DFT results

At the r2SCAN+U level, MgCoF6 [No. 148] (T = 300 K) shows a median heat-carrier MFP of 35 nm, a median vg (heat carriers) of 3.3 km s⁻¹ and a median heat-carrier lifetime of 9.1 ps.

According to r²SCAN, KErO2 [No. 166] (T = 300 K) has a median heat-carrier MFP of 34 nm, a median vg (heat carriers) of 3.0 km s⁻¹ and a median heat-carrier lifetime of 9.8 ps.

At the r²SCAN level, Sr2NdBiO6 [No. 14] (T = 300 K) shows a median heat-carrier MFP of 30 nm, a median vg (heat carriers) of 2.7 km s⁻¹ and a median heat-carrier lifetime of 8.1 ps.

According to r2SCAN+rVV10, Sr3SbN [No. 194] (T = 300 K) has a median heat-carrier MFP of 11 nm, a median vg (heat carriers) of 2.5 km s⁻¹ and a median heat-carrier lifetime of 4.2 ps.

According to r²SCAN, Ca2CuZn2P3 [P63/mmc] (at 300 K) has a median heat-carrier MFP of 39 nm, a median vg (heat carriers) of 3.1 km s⁻¹ and a median heat-carrier lifetime of 12 ps.

At the r²SCAN level, YScCF2 [No. 156] (T = 300 K) shows a median heat-carrier MFP of 15 nm, a median vg (heat carriers) of 3.7 km s⁻¹ and a median heat-carrier lifetime of 3.6 ps.

At the r2SCAN+U level, Ba3Hf2VO9 [No. 12] (T = 300 K) shows a median heat-carrier MFP of 20 nm, a median vg (heat carriers) of 2.6 km s⁻¹ and a median heat-carrier lifetime of 7.8 ps.

According to r²SCAN, Mg3Nb6O11 [No. 164] (T = 600 K) has a median heat-carrier MFP of 46 nm, a median vg (heat carriers) of 4.0 km s⁻¹ and a median heat-carrier lifetime of 10 ps.

According to r²SCAN, ZnPdO3 [No. 148] (T = 300 K) has a median heat-carrier MFP of 64 nm, a median vg (heat carriers) of 3.2 km s⁻¹ and a median heat-carrier lifetime of 16 ps.

According to r²SCAN, half-Heusler TaFeSb [F-43m] (at 600 K) has a median heat-carrier MFP of 30 nm, a median vg (heat carriers) of 2.8 km s⁻¹ and a median heat-carrier lifetime of 10 ps.

According to r²SCAN, C15 NbCo2 [Fd-3m] (at 600 K) has a median heat-carrier MFP of 9.3 nm, a median vg (heat carriers) of 2.2 km s⁻¹ and a median heat-carrier lifetime of 5.1 ps.

According to r²SCAN, La2YInO6 [No. 14] (T = 300 K) has a median heat-carrier MFP of 31 nm, a median vg (heat carriers) of 2.7 km s⁻¹ and a median heat-carrier lifetime of 10 ps.

According to r2SCAN+rVV10, K2HgSnSe4 [No. 121] (T = 300 K) has a median heat-carrier MFP of 10 nm, a median vg (heat carriers) of 1.5 km s⁻¹ and a median heat-carrier lifetime of 5.8 ps.

At the r2SCAN+rVV10 level, K3Pb2PaS6 [C2/m] (at 300 K) shows a median heat-carrier MFP of 23 nm, a median vg (heat carriers) of 1.8 km s⁻¹ and a median heat-carrier lifetime of 10 ps.

At the r²SCAN level, AgBi2O4 [No. 130] (T = 300 K) shows a median heat-carrier MFP of 36 nm, a median vg (heat carriers) of 1.6 km s⁻¹ and a median heat-carrier lifetime of 22 ps.

According to r²SCAN, NaLiNb2O4 [P-3m1] (at 600 K) has a median heat-carrier MFP of 9.6 nm, a median vg (heat carriers) of 4.2 km s⁻¹ and a median heat-carrier lifetime of 2.2 ps.